DFT results

Q: What does GGA-PBEsol give for P42/nmc-phase HfO₂ whose cation sites are 12.5% Sc and whose O sites are 3.12% vacant, the vacancies compensating the dopant (polar-phase (111) in-plane lattice, ε∥ = +2%, this phase in its lowest-energy epitaxial orientation, single quasirandom Hf₂₈Sc₄O₆₂ supercell) (remark: the same calculation in r2SCAN+rVV10 missed its lab check; the tetragonal cell is distorted, and is tetragonal only on average)?
A: The mean static permittivity (at fixed strain) is 27.1, the static permittivity normal to the film (at fixed strain, with its fourfold axis at about 55° to the film's normal) is 23.7, the lowest principal static permittivity (at fixed strain) is 20.5, the middle principal static permittivity (at fixed strain) is 29.5 and the highest principal static permittivity (at fixed strain) is 31.3.

Q: What does r²SCAN give for an O atom (bonded to 2 In and 1 Ga; 2.87 Å from the defect) at interstitial H (charge -1; as a hydroxyl; nearest metals Ga at 2.6 Å, In at 2.7 Å, In at 2.8 Å, In at 2.9 Å and Zn at 2.9 Å) in amorphous 1:4:1 indium-gallium-zinc oxide (remark: such values missed their lab check; a learned potential made the glass; metals trap two of the electrons, and in HSE06 such forms are almost never as stable as charge +1; includes a lasting rearrangement of the glass)?
A: The quadrupole coupling C_Q of ¹⁷O is 4.85 MHz and the field-gradient asymmetry η is 0.67.

Task: estimate the r2SCAN+rVV10 result for a Si dangling bond (backed by three Si) near the interface of HfO2 on Si(001) (0.7 Å into the Si from interface 2, the lower (001) face of Si against HfO2, total charge 0, reaction: Si• + HCl → Si-Cl + H) (remark: one path at one site in one model; the released atom ends up bonded, not free; the products have a lower arrangement; not checked against measurements).
Answer: energy of the final state relative to the neutral dangling bond alone and HCl in the gas -1.16 eV

Task: estimate the transition-state theory on HSE06-D3(BJ)//r2SCAN+rVV10 result for the reaction Ge-H* + SiMe3(NMe2) → Ge-SiMe3* + HNMe2 (SiMe3(NMe2) = (dimethylamino)trimethylsilane) on Ge(100)-(2×1), with one H on each dimer atom (1.28 nm² cell, gas at 10 Pa) (remark: not checked against measurements).
Answer: log10 of the rate constant of desorption of the gaseous product in s⁻¹ (250 °C) 13.0

Task: estimate the scalar-relativistic r2SCAN result for an isolated system of one neutral helium atom and one neutral aluminum atom (lowest unrestricted SCF solution located).
Answer: net number of unpaired spins (1.2 Å apart) 1, net number of unpaired spins (1.3 Å apart) 1, net number of unpaired spins (1.4 Å apart) 1, net number of unpaired spins (1.5 Å apart) 1, net number of unpaired spins (1.6 Å apart) 1 and net number of unpaired spins (1.8 Å apart) 1

Task: estimate the GGA-PBEsol result for the band of the O-H stretch of hydrogen-bonded OH bonded to two Al (the higher in wavenumber of 2 such; 2 modes per cell) at the reacting site after the step O-H* + O-MoF5* → (O)2MoF4* + HF (earlier: MoF6 binds at O-H and loses F as HF) on hydroxyl-covered (0001) face of alpha-Al₂O₃ with 15.3 bridged OH groups/nm² (1.4 nm² supercell) (remark: not checked against measurements; the product may have lower forms).
Answer: infrared intensity (per cell, field normal to the surface) 69 km/mol

Task: estimate the transition-state theory on HSE06-D3(BJ)//r2SCAN+rVV10 result for the reaction [C4H9S]* + Ru(tmm)(CO)3 → [C4H9S]Ru(tmm)(CO)2* + CO (Ru(tmm)(CO)3 = tricarbonyl(trimethylenemethane)ruthenium) at a full inhibitor layer of butanethiol (bound by BuSH + OH* → C4H9S* + H2O; 3.0 per nm²), less one molecule per cell, on hydroxylated m-ZrO₂(1̄11) surface (4.5 bridging OH/nm²) (1.33 nm² slab cell, gas phase at 10 Pa) (remark: not checked against measurements; an unconfirmed saddle; with estimated vibrations).
Answer: Arrhenius activation energy of the reaction from the adsorbed state (250 °C) 1.77 eV, log10 of the rate constant of the reaction from the adsorbed state in s⁻¹ (250 °C) -3.9, log10 of the reverse rate constant in s⁻¹ (250 °C) 4.0 and log10 of the reaction probability per collision (250 °C) -12.3

Q: What does r²SCAN give for the vacancy-mediated Zr self-diffusion jump in Zr-Al compound Zr₄Al₃ (P6/mmm) (3.4 Å hop from Zr Wyckoff position 2e to Zr Wyckoff position 2d, fractional displacement (0.33, 0.67, 0.24)) (remark: not checked against measurements)?
A: The energy barrier is 1.80 eV and the energy barrier of the reverse jump is 3.19 eV.

Q: What does PBEsol on HSE06 geometries give for vanadium replacing silicon in quartz (silicon(IV) oxide) (P3₂21) (charge -1, spin 1, about C2 symmetry, nucleus: V with 4 O at 1.86 Å, part of the defect and with the most spin) (remark: transition-metal guests' couplings missed their lab check; the orbital term is left out, and may be large)?
A: The isotropic ⁵¹V hyperfine coupling a is -114 MHz and the axial ⁵¹V hyperfine coupling b (A∥ = a + 2b) is 1.42 MHz.

Task: estimate the PBE0-D3(BJ)//ωB97X-D3(BJ) result for the gas-phase dissociation Si(NH2)(NMe2)2 → Si(NMe2)2 + NH2 (remark: not checked against measurements).
Answer: bond dissociation energy at 0 K 2.58 eV

Q: What does r2SCAN+rVV10//rev-vdW-DF2 give for the reaction Ru(acac)2(CO)2* → Ru(acac)2(CO)* + CO* on Ru/Si-terminated CsCl-type RuSi(110) (acac: acetylacetonate) (remark: the same calculation in rev-vdW-DF2 missed its lab check)?
A: The activation barrier from the adsorbed reactant is 0.24 eV and the energy of the transition state relative to the gas-phase reactant is -0.95 eV.

Task: estimate the HSE result for O_i point defect near the interface of a-SiO₂ on a-InGaZnO₄ (1.6 Å from interface 2 in a-SiO₂, bonded to 2 O for q = +2 and to 2 Si for q = -2, EF at the VBM of a-InGaZnO₄, relative to O₂ molecules) (remark: one site in one model; its depth differs with its charge; not checked against measurements).
Answer: formation energy (charge +2) 2.44 eV and formation energy (charge +1) 1.78 eV

Task: estimate the rev-vdW-DF2 result for the surface reaction SiI₃CH₂CHCH₂* → SiI₂CH₂CHCH₂* + I* on the Ni-terminated δ-Ni₂Si(100) surface (axes b < a < c) (remark: not checked against measurements).
Answer: reaction energy (each species adsorbed separately) -2.30 eV

Q: What does r²SCAN give for Zr on Ti's site at the I2 stacking fault on (0001) in Ti (P63/mmc)?
A: The distance from Zr to its nearest atom (on the site nearest the fault plane) is 2.94 Å, the distance from Zr to its nearest atom (far from the fault) is 2.938 Å and the relaxation volume (far from the fault) is 6.1 Å³.

Task: estimate the PBEsol + a Boltzmann size-effect model result for L21 Au₂ScAl (orientation-averaged, single crystal, diffuse surface scattering (p = 0)) (remark: not checked against measurements; its bulk resistivity comes from a calculation that missed its lab check; the phonons aren't converged; the lattice has imaginary phonons at 295 K in one or more functionals).
Answer: square-wire resistivity at 295 K (5 nm wide) 60.0 μΩ cm, square-wire resistivity at 295 K (10 nm wide) 49.1 μΩ cm, square-wire resistivity at 295 K (20 nm wide) 43.9 μΩ cm and square-wire resistivity at 295 K (50 nm wide) 41.0 μΩ cm

Q: What does transition-state theory on optB88-vdW//r2SCAN+rVV10 give for the reaction Hf(NMe2)4 → C8H23HfN4* + H* (by C-H scission; Hf(NMe2)4 = tetrakis(dimethylamido)hafnium) on bare Mo(110) (1.12 nm² cell, gas at 10 Pa) (remark: r2SCAN+rVV10 missed its lab check on sticking probabilities)?
A: The log10 of the net rate per site in s⁻¹, ignoring competing reactions (150 °C) is 4.1, the log10 of the net rate per site in s⁻¹, ignoring competing reactions (250 °C) is 4.1, the log10 of the net rate per site in s⁻¹, ignoring competing reactions (350 °C) is 4.0 and the log10 of the net rate per site in s⁻¹, ignoring competing reactions (450 °C) is 4.0.

Task: estimate the ωB97X-D3(BJ) result for gaseous C(OH)⁺ (singlet, cation of: hydroxocarbon).
Answer: C-O distance 1.155 Å

Q: What does r2SCAN+rVV10 give for the band of the bend of CH bonded to three C (2 modes per cell) at the reacting site before the step C-H* + HfCl4 → C-HfCl3* + HCl on diamond (111) face with all top-layer carbon atoms singly terminated by hydrogen (0.9 nm² supercell)?
A: The harmonic wavenumber (intensity-weighted mean) is 1263 cm-1 and the harmonic wavenumber with D in place of H is 1068 cm-1.

Q: What does r2SCAN+rVV10 give for a single molybdenum atom on the (0001) face of rhenium?
A: The distance to the nearest Re atom (at the easiest hop's saddle) is 2.34 Å, the height above the clean surface's outermost atom (at the easiest hop's saddle) is 1.83 Å, the Bader charge (at the easiest hop's saddle) is 0.21 e and the magnitude of its Hirshfeld spin moment (at the easiest hop's saddle) is 0.00 μB.

Q: What does one-shot HSE06 on r2SCAN+rVV10 orbitals and geometries give for a freestanding (110)-oriented film of GeO₂ in the α-PbO₂ structure (Pbcn, 3 cation layers thick) (hkl relative to a 4.3 Å × 5.3 Å × 4.8 Å cell, unpassivated) (remark: not checked against measurements; the k-mesh can miss a band edge)?
A: The ionisation energy (mean of both faces) is 8.91 eV, the electron affinity (mean of both faces) is 5.26 eV and the computed band gap (counting any surface states) is 3.6 eV.

Task: estimate the HSE06 on r2SCAN+rVV10 geometries result for free-standing rs-AlN(100) (bulk space group Fm-3m, thickness of 5 cation layers) (zero adsorbate coverage) (remark: not checked against measurements).
Answer: surface energy (mean of both faces) 1.5 J/m², energy relative to the bulk wurtzite (P63mc) phase 615.1 meV per cation, energy of the crystal that it was cut from relative to the bulk wurtzite (P63mc) phase 313.3 meV per cation and magnitude of the difference between its faces' vacuum levels 0.00 eV

Q: What does HSE give for wurtzite Al0.75Sc0.25N with Y on 12.5% of the cation sites (stress-free, one quasi-random Al30Sc12Y6N48 cell) (remark: the same calculation in r2SCAN+rVV10 missed its lab check)?
A: The optical permittivity perpendicular to c is 4.86 and the optical permittivity along c is 5.08.

Q: What does ωB97M-V//ωB97X-D3(BJ) give for the gas-phase dissociation Hdmpd⁺ → CH3C(CH)CH3 + CH3CCH2⁺ (parent molecule: 2,4-dimethyl-1,3-pentadiene) (remark: not checked against measurements)?
A: The dissociation energy at 0 K is 4.24 eV.

Task: estimate the LDA result for Zn and Si co-doped wurtzite AlN (16.7% and 16.7% of cation sites, respectively) ((0001) film, equibiaxial strain -1%, one SQS realization (Al₃₂Zn₈Si₈N₄₈), single polarization domain) (remark: not checked against measurements).
Answer: elastic constant C11 397 GPa, elastic constant C12 156 GPa, elastic constant C13 115 GPa, elastic constant C33 410 GPa and elastic constant C44 102 GPa

Task: estimate the r2SCAN+rVV10 result for the reaction La-O + NH3 → La-NH2 + H-O of one molecule with one La-O bond in LaAlO₃ with an amorphous structure (at one 2.33 Å bond picked as typical, with the attacked La bonded to 7 O, and the leaving O to 1 Al and 2 La at angles of 98° and 131° to the bond, with the molecule beside it, before it reacts) (remark: a learned potential made the glass; other bonds change too).
Answer: Bader charge of the attacked La 2.13 e, Bader charge of the leaving O -1.52 e, Bader charge of the molecule's N -1.51 e and Bader charge of the transferred H 0.46 e

Q: What does PBEsol ΔSCF on r2SCAN geometries give for a substitutional bismuth atom complexed with a chlorine interstitial in diamond cubic elemental silicon (Fd3̄m) (charge 0, atom: Cl with 1 Si at 2.09 Å and 1 Bi at 2.71 Å, part of the defect) (remark: such values missed their lab check, which had only other elements; one k-point can split like atoms by about 0.3 eV)?
A: The core-level Cl 2p binding-energy shift (relative to interstitial Cl at charge +1) is -1.35 eV.

Task: estimate the rev-vdW-DF2//r2SCAN+rVV10 result for Cl₂ adsorption complex on hydroxylated wz-ZnO(101̄0) (3.0 terminal OH/nm², 3.0 bridging OH/nm², 3.0 H₂O/nm²) (undissociated, 0.75 molecules/nm²) (remark: not checked against measurements).
Answer: adsorption energy (negative if bound) -0.43 eV

Task: estimate the r2SCAN+rVV10 with HSE06 band edges result for a platinum interstitial in tetragonal tin(II) oxide (remark: a lower state may be missing; a further charge may be stable; this method missed its lab check).
Answer: only stable charge 0.00 e

Q: What does r2SCAN+rVV10 give for a top Hf atom (originally bonded to already come out onto the surface, 6.3 Å from its site, and has 6 F) carrying 2 acnac (the surface has 2 F fewer; acnac = 4-iminopent-2-en-2-olate) on fluorinated monoclinic HfO2(-111), with 18.3 F per nm² (in a rebuilt form of the surface, 1.31 nm² cell) (remark: the surface has many rebuilt forms, and lower ones may exist; the surface is metastable, as it has a lower form)?
A: The Bader charge of the Hf atom is 2.74 e, the total Bader charge of the ligands is -1.02 e, the outward displacement of the Hf atom is -0.26 Å, the length of the Hf atom's shortest bond to the surface is 2.18 Å and the number of the Hf atom's remaining bonds to the surface is 3.

Q: What does r2SCAN+rVV10 give for tricarbonyl(2,3-dimethylbutadiene)ruthenium adsorbed on a full inhibitor layer of butanal (bound by butanal → C4H7O* + ½ H2; 3.8 per nm²), less one molecule per cell, on clean Ru(0001) (1.57 nm² surface unit cell) (remark: not checked against measurements; it binds more strongly between the inhibitors)?
A: The molecular adsorption energy (negative if bound) is -1.21 eV.

Q: What does RPBE on r2SCAN geometries give for one impact of a neutral 25 eV He atom on clean W(100) (incident along the normal, on a line that passes 1.65 Å from W at the top and 1.80 Å from W at the top, slab at 0 K, at the moment of the greatest force on the projectile) (remark: not checked against measurements; one trajectory, not a mean)?
A: The potential energy (relative to the slab at rest and the projectile far away) is 22.14 eV.

Task: estimate the CCSD(T)//ωB97X-D3(BJ) result for the gas-phase ion-pair formation e⁻ + ClNO → NO⁺ + Cl⁻ + e⁻ (remark: not checked against measurements).
Answer: thermochemical threshold energy at 0 K 7.21 eV